Calculated properties

## Rb2ZrCl2I4 in C2/m
r²SCAN results
one-third of the trace of the high-frequency dielectric tensor: 3.667
direction-averaged n(0): 1.915

## I2KTl in R3m, #160
GGA-PBEsol results
one-third of the trace of the high-frequency dielectric tensor: 4.141
direction-averaged n(0): 2.035
double refraction (n_e − n_o): -0.019

## CsNa2S2SbSe2 in Fmm2, #42
GGA-PBEsol results
one-third of the trace of the high-frequency dielectric tensor: 4.503
direction-averaged n(0): 2.122

## Be2BrCl5Cs2 in Cm, #8
r²SCAN results
one-third of the trace of the high-frequency dielectric tensor: 2.551
direction-averaged n(0): 1.597

## CsKGeCl6 in F-43m
DFT-LDA results
one-third of the trace of the high-frequency dielectric tensor: 2.988
direction-averaged n(0): 1.729
double refraction (n_e − n_o): 0.000

## zinc-blende ZnSe in F-43m
DFT-LDA results
remark: doubtful
one-third of the trace of the high-frequency dielectric tensor: 7.510
direction-averaged n(0): 2.740
experiment: electronic permittivity 6.2, refractive index 2.4 (mean value)

## PbS2Zn in Pmn2_1, #31
AK13 results
one-third of the trace of the high-frequency dielectric tensor: 5.969
direction-averaged n(0): 2.443

## O7TaY3 in Cmcm, #63
r2SCAN+D3(BJ) results
one-third of the trace of the high-frequency dielectric tensor: 4.243
direction-averaged n(0): 2.060

## BaO6SbScSr in Cm, #8
HLE16 results
one-third of the trace of the high-frequency dielectric tensor: 4.009
direction-averaged n(0): 2.002

## Cl4I2K2S in I4/m, #87
r²SCAN results
one-third of the trace of the high-frequency dielectric tensor: 4.253
direction-averaged n(0): 2.062

## B2CO in I-42d, at 2.5 GPa
AM05 results
one-third of the trace of the high-frequency dielectric tensor: 5.115
direction-averaged n(0): 2.262
double refraction (n_e − n_o): 0.014

## AuCuNa2Se2 in C2/m, #12
r2SCAN+D3(BJ)-ATM results
remark: doubtful
one-third of the trace of the high-frequency dielectric tensor: 6.982
direction-averaged n(0): 2.642

## CaO4Y2 in Fd-3m, #227
r²SCAN results
one-third of the trace of the high-frequency dielectric tensor: 3.474
direction-averaged n(0): 1.864
double refraction (n_e − n_o): 0.000

## BaCa2O2SrTe2 in P3m1, #156, +3.6% biaxial strain in the (0001) plane
DFT-LDA results
one-third of the trace of the high-frequency dielectric tensor: 4.620
direction-averaged n(0): 2.150
double refraction (n_e − n_o): -0.021

## O6Sr3Y2 in I4/mmm, #139
r2SCAN+D3(BJ)-ATM results
one-third of the trace of the high-frequency dielectric tensor: 3.620
direction-averaged n(0): 1.903
double refraction (n_e − n_o): 0.034

## Ag4I5Na in I4/mmm, #139
EV93 results
one-third of the trace of the high-frequency dielectric tensor: 5.650
direction-averaged n(0): 2.377
double refraction (n_e − n_o): -0.022

## GeNa2PbSe3Te in Cm, #8
GGA-PBEsol results
remark: doubtful
one-third of the trace of the high-frequency dielectric tensor: 10.38
direction-averaged n(0): 3.221

## BeKP in P-6m2, #187
GGA-PBEsol results
remark: doubtful
one-third of the trace of the high-frequency dielectric tensor: 6.457
Tr(κ_L)/3 at 300 K: 15.88 W/(m·K)
κ_lat ⊥ c at 300 K: 20.99 W/(m·K)
κ_L,c(300 K): 5.679 W/(m·K)
average lattice thermal conductivity of the isotopically pure crystal at 300 K: 16.16 W/(m·K)
direction-averaged n(0): 2.541

## tribarium silicate (Ba3SiO5) in P-43m, #215
r²SCAN results
one-third of the trace of the high-frequency dielectric tensor: 3.312
direction-averaged n(0): 1.820
double refraction (n_e − n_o): 0.000

## BaLuF5 in P4/mmm
DFT-LDA results
one-third of the trace of the high-frequency dielectric tensor: 2.750
direction-averaged n(0): 1.658
double refraction (n_e − n_o): -0.028

## ClI5InNa3 in P1, #1
r²SCAN results
one-third of the trace of the high-frequency dielectric tensor: 3.704
direction-averaged n(0): 1.925

## KO4Rb2Tc in I-4, #82, at 10 GPa
GGA-PBEsol results
remark: doubtful
one-third of the trace of the high-frequency dielectric tensor: 3.847
direction-averaged n(0): 1.962

## AgAuGeMgS4 in I-4, #82
SG4 results
remark: doubtful
one-third of the trace of the high-frequency dielectric tensor: 7.811
direction-averaged n(0): 2.795

## SrKTlO2 in C2/m
r2SCAN+D3(BJ) results
one-third of the trace of the high-frequency dielectric tensor: 4.363
direction-averaged n(0): 2.089